{"formula": "low-cristobalite SiO₂(101) (single-silanol coverage: 4.9 nm⁻²)", "case": "band of the rock of CH3 bonded to N (mixed with the antisymmetric N-C stretch of CH3 bonded to N; the 2nd highest in wavenumber of 3 such; 8 modes per cell) at the reacting site after the step Zn-O-H* + Hf(NMe2)4 → Zn-O-Hf(NMe2)3* + HNMe2 (earlier: ZnMe2 binds at O-H and loses Me as CH4, then H2O replaces the grafted group's Me with OH, releasing CH4), computational cell 1.6 nm² in area", "xc": "r²SCAN+rVV10", "remark": "such values missed their lab check in r2SCAN+rVV10; the product may have lower forms", "minimum harmonic wavenumber among the band's modes [cm-1]": 1079, "upper end of the band's harmonic frequency range [cm-1]": 1169, "vibrational wavenumber (harmonic, probing field normal to the surface) [cm-1]": 1086, "harmonic frequency for in-plane polarization [cm-1]": 1138}